DFT results

ωB97M-V//ωB97X-D3(BJ) gives InI⁺ formation from gas-phase InI2 (e⁻ + InI2 → InI⁺ + I + 2e⁻) (remark: not checked against measurements) a thermodynamic energy threshold E_thr at 0 K of 9.68 eV.
PBEsol on r2SCAN+rVV10 geometries predicts that TiO2 in the anatase structure with Ti-site substitution of 6 Ge per 8 f.u. (one quasi-random cell, stress-free, space group C2/m, the ideal anatase cell's axes a ≤ b) (remark: not checked against measurements) has a mean Born effective charge Z*_aa of Ti of 5.11 e, a mean Born effective charge Z*_bb of Ti of 5.23 e, a site-averaged BEC of Ti along c of 4.71 e, a mean Born effective charge Z*_aa of Ge of 4.46 e, a mean Born effective charge Z*_bb of Ge of 4.46 e and a site-averaged BEC of Ge along c of 4.21 e.
PBE0-D3(BJ)//ωB97X-D3(BJ) predicts that dissociative electron ionisation of isolated TeO2Cl2 to TeO2Cl⁺ + Cl + 2e⁻ (cation rearranged) (remark: not checked against measurements) has a thermodynamic energy threshold E_thr at 0 K of 11.78 eV.
HSE06 ΔSCF on r2SCAN geometries gives C_B in h-boron nitride (at the measured lattice, charge +1, atom: C with 3 N at 1.37 Å, part of the defect) (remark: such values missed their lab check) a C 1s BE shift referenced to the carbon-on-nitrogen defect with charge -1 of 10.66 eV.
RPBE//rev-vdW-DF2 predicts that HN(CH3)2 adsorbed on Si-terminated IrSi(011) (axes b < a < c) (remark: the same calculation in rev-vdW-DF2 missed its lab check on binding energies) has a Gibbs adsorption energy within the harmonic approximation at 200 °C and 10 Pa of 0.43 eV, a Gibbs adsorption energy within the harmonic approximation at 300 °C and 10 Pa of 0.68 eV and a Gibbs adsorption energy within the harmonic approximation at 400 °C and 10 Pa of 0.93 eV.
transition-state theory on ωB97M-V//r2SCAN+rVV10 predicts that the reaction O-H* + Ru(acac)2(CO)2 → O-Ru(acac)(CO)2* + Hacac (Ru(acac)2(CO)2 = bis(acetylacetonato)dicarbonylruthenium) at a full inhibitor layer of (dimethylamino)trimethylsilane (bound by SiMe3(NMe2) + H* → SiC3H9* + C2H7N; 2.8 per nm²) on amorphous SiO2 with 4.1×10¹⁴ OH/cm² (1.45 nm² cell, gas at 10 Pa) (remark: not checked against measurements; from a constrained structure, not a true saddle; one patch of a glass that a learned potential made; the final products' energy is unknown; the slab has a lower form; with estimated vibrations) has a log10 of the site-normalized net reaction rate in s⁻¹ at 150 °C, with competing channels neglected of -37.5, a log10 of the site-normalized net reaction rate in s⁻¹ at 250 °C, with competing channels neglected of -31.1 and a log10 of the site-normalized net reaction rate in s⁻¹ at 350 °C, with competing channels neglected of -26.8.
LAK on r2SCAN geometries gives a Zn atom (bonded to 4 O; to 5 O without the defect; 3.99 Å from the defect) at interstitial H (charge -1; as H on metal; nearest metals Ga at 1.6 Å, Zn at 1.8 Å, Zn at 2.9 Å, Zn at 3.2 Å and Zn at 3.3 Å) in a-InGaZnO4 (remark: such values missed their lab check; a learned potential made the glass; the structure isn't a minimum in HSE06; usually not the lowest form at this charge) a ⁶⁷Zn NMR quadrupolar coupling parameter C_Q of 19.9 MHz.
B2GP-PLYP-D3(BJ)//ωB97X-D3(BJ) predicts that the gas-phase bond fission of SiFClBr2 yielding SiFBr2 + Cl (remark: not checked against measurements) has a bond dissociation energy at 0 K of 4.60 eV.
ωB97M-V//r2SCAN+rVV10 gives the reaction N-H* + SiMe3(NEt2) → N-SiMe3* + HNEt2 (first ligand exchange) on β-Si3N4(0001) with 6.0 NH2 and 6.0 NH per nm² (1.50 nm² cell) (remark: r2SCAN+rVV10 missed its lab check on barriers; a higher saddle may lie on the way; the by-product is still bonded) a reverse barrier from the adsorbed products of 0.18 eV.
transition-state theory on optB88-vdW//r2SCAN+rVV10 predicts that the reaction OH* + Hhfac → hfac* + H2O (Hhfac = hexafluoroacetylacetone (enol)) on amorphous HfO2 with 6.7×10¹⁴ OH/cm² (1.19 nm² cell, gas at 10 Pa) (remark: r2SCAN+rVV10 missed its lab check on sticking probabilities; one patch of a glass that a learned potential made; other bonds change too; with estimated vibrations) has a log10 of the site-normalized net reaction rate in s⁻¹ at 150 °C, with competing channels neglected of 4.2, a log10 of the site-normalized net reaction rate in s⁻¹ at 250 °C, with competing channels neglected of 4.1, a log10 of the site-normalized net reaction rate in s⁻¹ at 350 °C, with competing channels neglected of 3.2 and a log10 of the site-normalized net reaction rate in s⁻¹ at 450 °C, with competing channels neglected of 2.9.
DD-PBE0 + transition-state theory with r2SCAN prefactors predicts that interstitial H2 in an amorphous In–Ga–Zn oxide with atomic ratio In:Ga:Zn = 10:1:1 (mean over sites beside voids) (remark: a learned potential made the glass; not checked against measurements) has a log10 of the lowest-energy-barrier H2 hop rate per second at 100 °C (charge 0) of -2.0, a log10 of the lowest-energy-barrier H2 hop rate per second at 250 °C (charge 0) of 2.1 and a log10 of the lowest-energy-barrier H2 hop rate per second at 400 °C (charge 0) of 4.4.
rev-vdW-DF2 gives a (1 0 1)-oriented surface of titanium monosilicide in Pnma (outer planes as cut: TiSi/Si/Si/Si at depths of 0.0/0.4/1.2/1.5 Å, axes: 6.5 × 3.6 × 5.0 Å) (remark: not checked against measurements) a specific surface energy (at mid-range chemical potentials) of 1.95 J/m², a specific surface energy (Si-poor limit) of 2.07 J/m² and a specific surface energy (Si-rich limit) of 1.84 J/m².
DD-RSH-CAM gives Ag on Ga's site in wurtzite GaN in P63mc a most positive stable charge state of 1 e and a lowest stable defect charge state of -2 e.
HSE06 on r2SCAN geometries gives a Zn atom (neighbours O at 1.96, 2.00, 2.12 and 2.16 Å; H at 1.72 Å; nearest metal Zn at 3.16 Å; 1.72 Å from the defect) at interstitial H (charge 0; as H on metal; nearest metals Zn at 1.7 Å, Zn at 1.7 Å, Ga at 2.5 Å, Zn at 2.9 Å and In at 3.4 Å) in amorphous multicomponent oxide with In, Ga and Zn cations in a mole ratio of 1:3:6 (remark: a learned potential made the glass; the structure isn't a minimum in HSE06; this form is never the stable one in HSE06) an integrated s spin density within the atom's PAW sphere of -0.002 electrons, a p-electron spin moment of the atom within its PAW sphere of 0.022 electrons and a d contribution to the atomic spin moment inside the PAW sphere of 0.045 electrons.
r2SCAN+rVV10//rev-vdW-DF2 gives the reaction Ru(C2H5)(Cp)* → Ru(Cp)* + C2H5* on Ru(0001) (remark: this method puts whole depositions too far uphill) a reaction energy for separately adsorbed reactants and products of -0.59 eV.
DFT (PBEsol) gives Au_Ni in fcc nickel (remark: the same calculation in RPBE missed its lab check) a relaxation volume of 7.2 Å³, a slope of the defect formation energy versus biaxial strain in the (111) plane (tensile positive) of -145 meV/% and a strain derivative of the defect formation energy under uniaxial tension along [100] of -28 meV/%.
DD-r2SCAN gives Cl on O's site in cubic Y2O3 in Ia-3 (in its lowest form at each charge) (remark: not checked against measurements) a relaxation volume for q = +1, E_F at the VBM of 11.6 Å³, a relaxation volume ΔV_rel of the +1 charge state, Fermi energy at the conduction band edge of 16.3 Å³, a minimum dE_f/dε over defect orientations for biaxial tensile strain in the (001) plane, q = +1, E_F at the VBM of -139 meV/%, a largest (most positive) strain derivative of the formation energy among defect orientations, (001) biaxial tension, charge state +1, Fermi level at the valence band maximum of -76 meV/%, a dE_f/dε for uniaxial stress ∥ [110] (ε > 0 in tension, q = +1, E_F = E_VBM, min. over orientations) of -113 meV/% and a strain coefficient of the formation energy (tension positive) for uniaxial loading along [110] with free lateral relaxation, most positive over orientations, charge +1, Fermi level at E_V of 11 meV/%.
transition-state theory on HSE06-D3(BJ)//r2SCAN+rVV10 predicts that the reaction Si2H6(g) → SiH3* + SiH3* (dissociative adsorption; the two halves go to the two atoms of one dimer) at whichever two nearby dimer atoms give the lowest path (bare Si and bare Si) on otherwise bare Ge(001)-2×1 surface with a full top layer of Si atoms (2.56 nm² cell) (remark: r2SCAN+rVV10 missed its lab check on barriers; a lower path may exist) has a log10(rate/s⁻¹) per free site from the gas at 1 Torr, 300 °C of 2.0, a log10(rate/s⁻¹) per free site from the gas at 1 Torr, 400 °C of 2.0, a log10(rate/s⁻¹) per free site from the gas at 1 Torr, 500 °C of 2.0, a log10 k (s⁻¹) for barrier crossing from the adsorbed state, 300 °C of 6.1, a log10 k (s⁻¹) for barrier crossing from the adsorbed state, 400 °C of 7.0 and a log10 k (s⁻¹) for barrier crossing from the adsorbed state, 500 °C of 7.7.
LAK predicts that Ni2HfGa in Fm-3m (r2SCAN structure) has an average Fermi velocity of 3.83 ×10⁵ m/s.
PBE0-D3(BJ) gives the gas-phase reaction HfCl3(OEt) → HfCl3 + OEt a Hf-O bond length to the leaving ligand in the reactant of 1.858 Å, an overall Wiberg-Mayer bond order between the leaving ligand and the rest of the complex of 1.17, a relaxed stretching force constant of the bond being broken of 501 N/m, a Bader charge of the leaving ligand in the reactant of -0.56 e and an unrelaxed electronic dissociation energy of 539 kJ mol⁻¹.
hybrid DFT (HSE06) gives the Si_Al–V_O pair in alpha-aluminum(III) oxide (charge 0, spin 1/2, about C1 symmetry, nucleus: Al with 5 O at 1.85 to 2.00 Å, 3.48 Å from the atom with the most spin) (remark: this charge is never the stable one; the isotropic part lacks core polarization) a smallest-magnitude principal value of the ²⁷Al hyperfine tensor of 245 MHz, an intermediate-magnitude principal component of A(²⁷Al) of 245 MHz and a largest-magnitude principal component of A(²⁷Al) of 291 MHz.
ωB97X-D3(BJ) gives gaseous Mo(NtBu)2(OH)2 (name: bis(tert-butylimido)dihydroxomolybdenum) a Hirshfeld atomic charge of Mo of 0.83 e, a Hirshfeld charge on each tert-butylimido ligand of -0.20 e and a Hirshfeld q(OH) per ligand of -0.21 e.
r2SCAN with HSE06 band edges gives Rh_Ga in beta-gallium sesquioxide (on the 4i site with 6 O neighbours at a mean 2.00 Å, with the pure elements as reservoirs) (remark: not checked against measurements) an energy of defect formation with the Fermi level at the gap centre of 3.06 eV and a favoured charge state with the Fermi energy at the middle of the band gap of 0.00 e.
rev-vdW-DF2 with spin-orbit coupling gives a 5-layer stack of MoS2 in AbA CaC AbA BcB CbC stacking (sites lettered from the bottom, anions in capitals) (remark: not checked against measurements) a ⟨φ⟩_2 − ⟨φ⟩_1 (layer averages of the electrostatic potential at the atoms, numbered from the lowest layer) of 70.0 mV, a ⟨φ⟩_3 − ⟨φ⟩_2 (layer averages of the electrostatic potential at the atoms, numbered from the lowest layer) of -61.7 mV, a ⟨φ⟩_4 − ⟨φ⟩_3 (layer averages of the electrostatic potential at the atoms, numbered from the lowest layer) of -63.3 mV and a ⟨φ⟩_5 − ⟨φ⟩_4 (layer averages of the electrostatic potential at the atoms, numbered from the lowest layer) of -10.3 mV.
HSE06 on r2SCAN+rVV10 geometries predicts that HfO2 (polar orthorhombic Pca2₁) doped with Al on 6.25% of the cation sublattice and charge-balanced by vacancies on 1.56% of O sites (stress-free, one quasi-random Hf30Al2O63 cell, uniform polarization reversal through the tetragonal structure) (remark: not checked against measurements; the tetragonal structure is distorted) has a polarization switching barrier of 54.4 meV per formula unit.
DFT (LDA) gives the anatase phase of TiO2 ((101) film at +3% biaxial strain, space group C2/m) (remark: not checked against measurements) an E(strained) − E(stress-free) of 54.8 meV per formula unit and an avg. in-plane stress (tensile +, compressive −) of 8.4 GPa.
detailed balance with unit sticking on rev-vdW-DF2 predicts that CH3CCH adsorbed on Si-terminated TaSi2(10-12) (remark: this method missed its lab check on binding energies) has a log₁₀ of the desorption rate coefficient in s⁻¹ at 200 °C of -8.1, a log₁₀ of the desorption rate coefficient in s⁻¹ at 300 °C of -3.6 and a log₁₀ of the desorption rate coefficient in s⁻¹ at 400 °C of -0.5.
HSE06 (relaxed in HSE06) gives H interstitial in amorphous In-Ga-Zn-O (In:Ga:Zn = 3:2:1) (174-atom sample no. 5) (remark: a learned potential made the glass; not checked against measurements; the RPA puts such levels lower in energy) a charge transition level ε(+1/-1) below the CBM using the lowest-energy site of each charge state (-1 state restricted to the hydride) of -0.92 eV and a CTL (+1/-1) depth from the CBM, most stable site at each charge of -0.48 eV.
DFT (r2SCAN) gives substitutional W at the Ru site of the Σ5 (310)[001] symmetric tilt grain boundary in CsCl-type RuAl (substituting for Ru 1.2 Å from the boundary plane, one solute atom per 0.84 nm²) (remark: not checked against measurements) a bulk-to-segregation-site energy difference for the solute, substitutional in bulk RuAl as reference (negative = exothermic segregation) of 0.33 eV.
ωB97M-V//ωB97X-D3(BJ) predicts that gaseous GeCl2(OiPr) (name: dichloro(isopropoxo)germanium) has a Cl 3p contribution to the orbital from which the electron is removed in vertical ionisation of 29 %, a Ge 4s contribution to the orbital from which the electron is removed in vertical ionisation of 24 %, a Ge 4p contribution to the orbital from which the electron is removed in vertical ionisation of 24 %, an O 2p contribution to the orbital from which the electron is removed in vertical ionisation of 15 %, a weight of the vertical-ionisation hole orbital outside the span of the occupied free-atom shells of 5 % and a root-mean-square radius of the orbital emptied on vertical ionisation of 2.0 Å.
DFT (r2SCAN) gives Cu2Mg in Fd-3m (remark: not checked against measurements) a square of the Drude plasma energy, (ħω_p)² of 60.0 eV².
scalar-relativistic MP2 predicts that an isolated neutral Be–Ga atom pair (lowest electronic state found, classical scattering by the repulsive part of the potential, by centre-of-mass energy) (remark: not checked against measurements) has a momentum-transport cross section for collisions at 100 eV of 1.87 Å², a momentum-transport cross section for collisions at 300 eV of 0.981 Å², a momentum-transport cross section for collisions at 1000 eV of 0.410 Å² and a momentum-transport cross section for collisions at 3000 eV of 0.160 Å².